First-principles data

| crystal | space group | method | remark | result |
|---|---|---|---|---|
| NaLiUSe3 | C2/m | DFT-HSE06 | - | theoretical direct gap Eg^dir 2.24 eV |
| monoclinic Ag1 Gd1 O12 P4 | P2_1/c | DFT-HSE06 | - | theoretical direct gap Eg^dir 5.68 eV |
| trigonal Ca1 Cl6 La1 Tl1 | P-31c | DFT-HSE06 | - | theoretical direct gap Eg^dir 5.46 eV; theoretical Eg^SOC 5.08 eV; theoretical lowest direct energy gap with spin–orbit effects 5.08 eV |
| tetragonal Cu2 F8 Li1 Lu1 | I422 | DFT-HSE06 | - | theoretical direct gap Eg^dir 5.58 eV |
| rhombohedral ordered Cs0.625Rb0.375Cl | R-3m | DFT-HSE06 | - | theoretical direct gap Eg^dir 6.20 eV; theoretical Eg^SOC 6.14 eV |
| cubic K1 O6 Sr1 Tb1 W1 | F-43m | DFT-HSE06 | 4f levels left out | theoretical direct gap Eg^dir 3.99 eV; theoretical Eg^SOC 3.85 eV; theoretical lowest direct energy gap with spin–orbit effects 3.85 eV |
| monoclinic Ba1 F6 Sn2 | C2/c | DFT-r2SCAN | - | theoretical direct gap Eg^dir 3.73 eV; theoretical Eg^SOC 3.72 eV |
| K3Mn2SnCl9 | P-3m1 | DFT-HSE06 | - | theoretical direct gap Eg^dir 4.00 eV; theoretical Eg^SOC 3.76 eV |
| monoclinic Br2 F1 Tl1 | C2/m | r2SCAN+rVV10 | - | theoretical direct gap Eg^dir 2.04 eV; theoretical Eg^SOC 1.86 eV |
| hexagonal BaCl2 | - | DFT-HSE06 | - | theoretical direct gap Eg^dir 5.84 eV; theoretical Eg^SOC 5.78 eV |
| WCl4 | P-1 | DFT-HSE06 | - | theoretical direct gap Eg^dir 1.18 eV |
| monoclinic I6 Mg1 Mn2 | C2/m | r2SCAN+U+rVV10 | - | theoretical direct gap Eg^dir 2.99 eV; theoretical Eg^SOC 2.88 eV |
| K3P11 | Pbcn | r2SCAN+rVV10 | - | theoretical direct gap Eg^dir 2.03 eV |
| MgGeSb2 | I-42d | GW (G0W0 from r2SCAN) | - | theoretical direct gap Eg^dir 1.10 eV; quasiparticle weight at the valence band maximum 0.75; QP renormalization factor Z_CBM 0.76; theoretical Eg^SOC 0.94 eV; theoretical lowest direct energy gap with spin–orbit effects 0.94 eV |
| orthorhombic As1 Ba2 Mg1 Sb1 | Cmc2_1 | DFT-HSE06 | - | theoretical direct gap Eg^dir 1.69 eV; theoretical Eg^SOC 1.24 eV; theoretical lowest direct energy gap with spin–orbit effects 1.56 eV |
| monoclinic Hf1 K2 N4 U1 | P2/m | DFT-r2SCAN | - | theoretical direct gap Eg^dir 1.23 eV; theoretical Eg^SOC 0.88 eV |
| hexagonal Mo1 Se6 W2 | P-6m2 | DFT-HSE06 | - | theoretical direct gap Eg^dir 1.68 eV; theoretical Eg^SOC 1.34 eV; theoretical lowest direct energy gap with spin–orbit effects 1.34 eV |
| NaNbO2F2 | P21/c | DFT-HSE06 | - | theoretical direct gap Eg^dir 5.10 eV; theoretical Eg^SOC 4.98 eV |
| monoclinic Br4 Cs2 O2 U1 | P2_1/c | DFT-HSE06 | - | theoretical direct gap Eg^dir 3.45 eV; theoretical Eg^SOC 3.11 eV; theoretical lowest direct energy gap with spin–orbit effects 3.11 eV |
| monoclinic Cr2 Ge4 Mg1 O12 | C2 | DFT-HSE06 | - | theoretical direct gap Eg^dir 4.44 eV |
| AuSb(PO4)2 | C2/m | DFT-HSE06 | - | theoretical direct gap Eg^dir 3.04 eV; theoretical Eg^SOC 2.62 eV; theoretical lowest direct energy gap with spin–orbit effects 2.74 eV |
| triclinic O10 Os2 Sm3 | P-1 | DFT-HSE06 | 4f levels left out | theoretical direct gap Eg^dir 0.31 eV |
| triclinic C16H15NO3S | P-1 | DFT-HSE06 | - | theoretical direct gap Eg^dir 3.93 eV; theoretical Eg^SOC 3.88 eV |
| orthorhombic F1 H5 Sr3 | Cmcm | DFT-HSE06 | - | theoretical direct gap Eg^dir 2.46 eV; theoretical Eg^SOC 2.46 eV |
| rhombohedral Li3 S3 Sm1 | R-3 | DFT-HSE06 | 4f levels left out | theoretical direct gap Eg^dir 4.10 eV |
| KCuZnS2 | Cmme | DFT-r2SCAN | - | theoretical direct gap Eg^dir 2.48 eV |
| trigonal As1 Ba1 Nb1 O6 | P312 | DFT-HSE06 | - | theoretical direct gap Eg^dir 3.71 eV; theoretical Eg^SOC 3.70 eV |
| Ba3Ta2O8 | R-3m | DFT-HSE06 | - | theoretical direct gap Eg^dir 6.11 eV; theoretical Eg^SOC 6.06 eV; theoretical lowest direct energy gap with spin–orbit effects 6.12 eV |
| cubic Cu3 Mg1 Sc1 Se4 | P-43m | DFT-HSE06 | - | theoretical direct gap Eg^dir 2.42 eV; theoretical Eg^SOC 2.40 eV |
| TlFe(SO4)2 | R-3 | r2SCAN+U | - | theoretical direct gap Eg^dir 2.39 eV; theoretical Eg^SOC 2.36 eV |
| Pb3MgCl8 | R-3m | DFT-HSE06 | - | theoretical direct gap Eg^dir 4.30 eV; theoretical Eg^SOC 3.71 eV; theoretical lowest direct energy gap with spin–orbit effects 3.84 eV |
| triclinic Cl6 Cs1 Cu2 Sr1 | P-1 | r2SCAN+U+rVV10 | - | theoretical direct gap Eg^dir 0.08 eV |